Computed values

DFT-r2SCAN run on tetragonal Ge1 Pt2 Si1 Sr1 in #129 finished: calculated VBM–CBM gap = 0.0 eV
r²SCAN+U run on Rb2GeVF6 in Fm-3m finished: calculated VBM–CBM gap = 2.6 eV
GW (G0W0 from r²SCAN) run on trigonal O2 S1 Sm2 in #164 (remark: 4f levels left out) finished: calculated VBM–CBM gap = 4.7 eV
DFT-HSE06 run on monoclinic Cr1 Hf2 S6 Tl2 in #12 finished: calculated VBM–CBM gap = 1.2 eV
DFT-HSE06 run on trigonal Cl9 K3 Mn2 Sn1 in #164 finished: calculated VBM–CBM gap = 3.9 eV
r²SCAN+rVV10 run on monoclinic Se3 Ta1 V1 in #12 finished: calculated VBM–CBM gap = 0.0 eV
DFT-HSE06 run on monoclinic Fe1 H1 O7 P2 in #14 finished: calculated VBM–CBM gap = 4.1 eV
DFT-HSE06 run on Rb3TmY2Se6 in C2/m (remark: 4f levels left out) finished: calculated VBM–CBM gap = 2.8 eV
DFT-HSE06 run on orthorhombic As3 Ca3 Ga1 in #62 finished: calculated VBM–CBM gap = 1.0 eV
DFT-HSE06 run on cubic Ce1 H6 Rb1 Ru1 in #216 finished: calculated VBM–CBM gap = 3.2 eV
DFT-HSE06 run on Y3NS2 in P-3m1 finished: calculated VBM–CBM gap = 0.0 eV
DFT-HSE06 run on monoclinic Cs1 Mg1 O4 P1 in #14 finished: calculated VBM–CBM gap = 6.4 eV